r²SCAN+rVV10 gives Cs2PaI5Br (I4mm) an electron effective mass of 17.00 m_e.